DFT results

1. amorphous InGaZnO4, O atom (bonded to 1 Ga and 2 Zn; 2.77 Å from the defect) at an O vacancy holding one H (charge -1; as H on metal; the missing O was bonded to 1 In, 1 Ga and 2 Zn; nearest metals Zn at 1.9 Å, Zn at 2.1 Å, In at 2.7 Å, Ga at 2.7 Å and Zn at 3.1 Å): r2SCAN meta-GGA (remark: not checked against measurements; a learned potential made the glass; metals trap two of the electrons, and in HSE06 such forms are almost never as stable as charge +1; without the cell's charged background, about 0.2 eV higher per unit of positive charge; with the core hole its sign may differ) ΔEB(O 1s, initial state) with respect to the pristine-film O average -0.78 eV, initial-state oxygen 1s core-electron binding energy minus that of the same atom without the defect -0.06 eV